Simulation summary

Task: estimate the HSE06 result for ClCs2I3Sr (Immm, no. 71) (lattice parameters set to Cs2CaI3Cl values).
Answer: calculated energy gap 5.12 eV